Computed values

Calculations on Sr2CAs2ClBr (Cm) (under uniaxial strain of -1.5% in the [010] direction) with HSE06 yield a calculated band gap of 1.8 eV.
Calculations on alpha-diplatinum silicide with HSE06 yield a calculated band gap of 0.0 eV.